[r2SCAN meta-GGA] NaYb2F7 [#35]: distance to the next valence band of its spin = 0.01 eV
[r²SCAN+rVV10] Cs3Sc2NpS6 [#12]: distance to the next valence band of its spin = 0.00 eV
[r²SCAN+rVV10] NaTlTcCl6 [#163]: distance to the next valence band of its spin = 0.00 eV
[r²SCAN+U] AgFeSi2O6 [C2/c]: distance to the next valence band of its spin = 0.00 eV
[r2SCAN meta-GGA] Ca2CmO4 [#55]: distance to the next valence band of its spin = 0.00 eV
[r²SCAN+U] Cs2GaVF6 [#166]: distance to the next valence band of its spin = 0.00 eV, distance to the valence top of the other spin = 1.19 eV
[r2SCAN meta-GGA] Li2AgP2O7 [#15]: distance to the next valence band of its spin = 0.68 eV
[r2SCAN meta-GGA] K3Na(BO3)2 [#164]: distance to the next valence band of its spin = 0.05 eV
[r²SCAN+U+rVV10] Cs3PbMn2Cl9 [#164]: distance to the next valence band of its spin = 0.56 eV
[r²SCAN+U] Na2PbCoO4 [I-4]: distance to the next valence band of its spin = 0.24 eV, distance to the valence top of the other spin = 0.15 eV
[r2SCAN meta-GGA] BaZnCm2O5 [#140]: distance to the next valence band of its spin = 0.24 eV
[r²SCAN+U] monoclinic V2O3: distance to the next valence band of its spin = 0.00 eV
[r²SCAN+U+rVV10] TlMo2O2Cl7 [#2]: distance to the next valence band of its spin = 0.07 eV
[r²SCAN+U] NaAlVCl6 [#163]: distance to the next valence band of its spin = 0.00 eV
[r2SCAN meta-GGA] Rb2KNpF8 [#119]: distance to the next valence band of its spin = 0.00 eV, distance to the valence top of the other spin = 1.67 eV
[r²SCAN+rVV10] Rb3La3NpSe8 [#166]: distance to the next valence band of its spin = 0.03 eV
[r2SCAN meta-GGA] RaCrTeO6 [#5]: distance to the next valence band of its spin = 0.25 eV
[r²SCAN+U] BaFe2O4 [#182]: distance to the next valence band of its spin = 0.00 eV
[r²SCAN+rVV10] NdSmBr5 [#11]: distance to the next valence band of its spin = 0.00 eV
[r²SCAN+U] ZnCoP2O7 [#14]: distance to the next valence band of its spin = 0.09 eV
[r2SCAN meta-GGA] GdYbV2O8 [I-4m2]: distance to the next valence band of its spin = 0.00 eV
[r²SCAN+rVV10] Tl2OsBr4Cl2 [#12]: distance to the next valence band of its spin = 0.39 eV
[r²SCAN+rVV10] Cs2CuCl3F [#71]: distance to the next valence band of its spin = 0.24 eV
[r²SCAN+rVV10] Sr2AgPbCl8 [#2]: distance to the next valence band of its spin = 0.36 eV